* InGaPSb (P3m1), +6.75% shear deformation between [0001] and [1-100]: r2SCAN meta-GGA lowest Γ-point phonon frequency excluding acoustic modes (imaginary reported as negative) 46.60 1/cm
* TaSe4 (P4/mcc): PET-OMAD-S (machine-learned potential) lowest Γ-point phonon frequency excluding acoustic modes (imaginary reported as negative) 87.19 1/cm
* B2Al2N3As (Cmm2): r2SCAN meta-GGA lowest Γ-point phonon frequency excluding acoustic modes (imaginary reported as negative) -414.4 1/cm
* CsAlS2 (Ama2): DFT (PBEsol) lowest Γ-point phonon frequency excluding acoustic modes (imaginary reported as negative) 27.74 1/cm, mean high-frequency relative permittivity 3.307, n_avg (long-wavelength limit, mean over directions) 1.819